DFT results

* Mg2SnGe3O6 [Cm]: GGA-PBEsol median optical excitation energy 5.011 eV
* Rb2SnI6 [P21/c]: r²SCAN E_f -1.18 eV per atom
* L21 MnCu2In, (110) slab, 4.3 Å thick film: r²SCAN+rVV10 work function Φ 4.45 eV
* CeOsSi3 [I4mm], neutral Si vacancy (5-fold site), cell size N_atoms = 25: HSE density of states within about 0.4 eV of the Fermi energy 0.459 states/eV per atom
* Zr4AgZn [P4/mmm], (110) slab, 9.2 Å thick film: BEEF-vdW (remark: doubtful: it includes the strain energy of another functional's geometry) surface energy per unit area 1.71 J/m²
* Y2Sc12Se15S [P-4m2]: GGA-PBEsol density of states within about 0.4 eV of the Fermi energy 0.441 states/eV per atom
* ZrSn3Se8 [P-1], In on the Sn site (site 1 of 2), 1 in every 6 substituted: HSE computed highest occupied to lowest unoccupied eigenvalue gap 0.000 eV
* CuAlSeS [P-4]: r²SCAN cell volume per atom 19.9 Å3/atom
* La3PtCu [C2/m]: GGA-PBEsol (remark: without LO-TO splitting) highest Γ-point phonon frequency 180 cm-1
* FeRuAg2O8 [I-4]: GGA-PBEsol E_f -0.61 eV per atom
* KPF6 [R-3], O on the F site, O doping level: 4.17%: r²SCAN lattice parameter a 7.155 angstrom, c 7.051 angstrom, mean shortest interatomic distance from the doping site 1.658 angstrom, lattice volume change on a per-atom basis 0.501 %
* Cu2GeS2Te [Imm2], As substituting for S, 1 in 10: LDA (remark: doubtful: it includes the strain energy of another functional's geometry) ΔE_sub 1.57 eV
* TiRuRhAl [F-43m], (110) slab, 4.3 Å thick film: r²SCAN+rVV10 density of states within about 0.2 eV of the Fermi energy 0.641 states/eV per atom
* TiTa [P4/nmm]: GGA-PBEsol cell volume per atom 17.1 Å3/atom
* Cs3Te2Se2 [P-1], (110) surface, 4.4 Å film: GGA-PBEsol density of states within about 0.2 eV of the Fermi energy 1.559 states/eV per atom
* La5Cu4P4O4Cl2 [I4/mmm]: r²SCAN density of states within about 0.4 eV of the Fermi energy 0.169 states/eV per atom
* La2ZnPtO6 [P21/c]: r²SCAN (remark: doubtful) conduction-band effective mass 1.16 mₑ
* Ta3W2Mo [P2/m], (100) slab, 8.4 Å thick film: r²SCAN surface energy per unit area 3.43 J/m²
* Zr6Sn2O [P4/mnc], Hf on the Zr site (13-fold site), 1 in every 24 substituted: GGA-PBEsol density of states within about 0.4 eV of the Fermi energy 0.700 states/eV per atom
* L12 FePt3 [Pm-3m], Mo substituting for Pt, 1 in 24: r²SCAN (remark: not the ground state; doubtful) density of states within about 0.4 eV of the Fermi energy 0.747 states/eV per atom, spin polarisation in the vicinity of the Fermi level -35.13 %, net magnetic moment of the simulation cell (spin only) 34.38 μ_B, max. atomic spin moment ms 3.574 μ_B
* Nb8Fe [Fmmm]: MEAM (force field) bulk modulus B 173 GPa
* Pb3Sn2S3Se2 [I4mm]: GAM mh* (harmonic average over directions) 0.181 mₑ
* MgSc3Au2 [P4/mmm], neutral Sc vacancy (13-fold site), cell size N_atoms = 54: HSE density of states within about 0.4 eV of the Fermi energy 0.539 states/eV per atom
* Nb3CN2 [R32], Ta substituting for Nb (site 1 of 2), 1 in 24: r²SCAN density of states within about 0.4 eV of the Fermi energy 0.351 states/eV per atom
* Hf3Zr2CN4 [I4/mmm]: PET-OMAD-S (machine-learned potential) cell volume per atom 11.7 Å3/atom
* MgY2Ag, slab model of the (110) surface, ~10 Å thick: MS-B86bl work function Φ 3.52 eV
* Rh4P4Se3S [R3]: BEEF-vdW mh* (harmonic average over directions) 0.395 mₑ, median optical excitation energy 2.870 eV, mixing energy relative to RhPSe and RhPS in the P213 structure 10.33 meV per atom
* SrAg2GaSi [I4mm], (100) slab, 8.9 Å thick film: rev-vdW-DF2 computed band gap 0.00 eV
* TaPd9Ga2 [P4/mmm]: r²SCAN lattice parameter a 3.911 angstrom, c 11.66 angstrom
* Sr3Ga3Al2 [P21/m], neutral Sr interstitial, cell size N_atoms = 32: GGA-PBEsol density of states within about 0.4 eV of the Fermi energy 0.382 states/eV per atom
* In3GaTeSe3 [Pm]: MACE-MPA-0+D3(BJ) (machine-learned potential) E_f -0.44 eV per atom
* MoCoSi [F-43m]: GGA-PBEsol Debye temperature (elastic) 486.4 K